{"formula": "Bi2MnSe2Te2", "sg": "R-3m", "case": "two-dimensional crystal, 1L", "xc": "SevenNet-l3i5+D3(BJ) (machine-learned potential)", "formation energy from the elements [eV/atom]": -0.3}
{"formula": "PdSi", "sg": "Pmmn", "observed": "PdSi (Pnma): formation enthalpy -54 kJ/mol", "xc": "DFT (PBEsol)", "formation energy from the elements [eV/atom]": -0.6}
{"formula": "Al3InP2AsSb", "sg": "Pmm2", "xc": "PET-OMat-S (machine-learned potential)", "formation energy from the elements [eV/atom]": -0.4}
{"formula": "TaBiN2S", "sg": "P-6m2", "xc": "DFT (PBEsol)", "formation energy from the elements [eV/atom]": -0.4}
{"formula": "MgCd3SSe3", "sg": "R3m", "xc": "RPBE", "remark": "doubtful: it includes the strain energy of another functional's geometry", "formation energy from the elements [eV/atom]": -0.7}
{"formula": "TaNb3N4", "sg": "C2", "xc": "DFT (PBE)", "formation energy from the elements [eV/atom]": -1.1}
{"formula": "SnSSe", "sg": "P21/m", "case": "two-dimensional crystal, 1L", "xc": "PBE+D3(BJ)", "formation energy from the elements [eV/atom]": -0.4}
{"formula": "delafossite InCuO2", "sg": "R-3m", "xc": "DFT (r2SCAN)", "formation energy from the elements [eV/atom]": -1.3}
{"formula": "HfGe3Si2N8", "sg": "Pm", "xc": "PET-OMat-S+D3(BJ) (machine-learned potential)", "formation energy from the elements [eV/atom]": -0.7}
{"formula": "MgGe3O4", "sg": "P21/m", "xc": "WC", "formation energy from the elements [eV/atom]": -1.5}
{"formula": "Sn4Se7S", "sg": "P3m1", "xc": "r2SCAN+D3(BJ)", "formation energy from the elements [eV/atom]": -0.5}
{"formula": "Al4GaN5", "sg": "R3m", "xc": "DFT (PBEsol)", "formation energy from the elements [eV/atom]": -1.3}
{"formula": "Ga3AlIn4N8", "sg": "Pm", "xc": "DFT (LDA)", "formation energy from the elements [eV/atom]": -0.7}
{"formula": "InSb-I", "observed": "formation enthalpy -0.158 eV/atom (zincblende, 300 K)", "xc": "PET-MAD-S 1.6 (machine-learned potential)", "formation energy from the elements [eV/atom]": -0.2}
{"formula": "Sn3ZrSe2S6", "sg": "C2/m", "xc": "PET-MAD-S 1.6+D3(BJ) (machine-learned potential)", "formation energy from the elements [eV/atom]": -0.8}
{"formula": "Sn2TiGeO8", "sg": "P-1", "xc": "DFT (PBE)", "remark": "doubtful: it includes the strain energy of another functional's geometry", "formation energy from the elements [eV/atom]": -1.9}